compound & system & theory & remark & result \\
\hline
free pair of neutral osmium and mercury atoms & spin treatment: unrestricted, state: lowest found & scalar-relativistic r2SCAN & - & net number of unpaired spins (2 Å apart) 4; net number of unpaired spins (2.2 Å apart) 4; net number of unpaired spins (2.4 Å apart) 4; net number of unpaired spins (2.6 Å apart) 4 \\
free pair of neutral lutetium and rhenium atoms & spin treatment: unrestricted, state: lowest found & scalar-relativistic r2SCAN & - & net number of unpaired spins (1 Å apart) 0.00; net number of unpaired spins (1.1 Å apart) 0.00; net number of unpaired spins (1.2 Å apart) 0.00; net number of unpaired spins (1.3 Å apart) 0.00; net number of unpaired spins (1.4 Å apart) 0.00; net number of unpaired spins (1.5 Å apart) 0.00 \\
free pair of neutral tantalum and lead atoms & spin treatment: unrestricted, state: lowest found & scalar-relativistic Hartree-Fock & unlike r2SCAN's & net number of unpaired spins (1.1 Å apart) 3; net number of unpaired spins (1.8 Å apart) 3; net number of unpaired spins (2 Å apart) 3; net number of unpaired spins (2.2 Å apart) 5; net number of unpaired spins (2.4 Å apart) 5 \\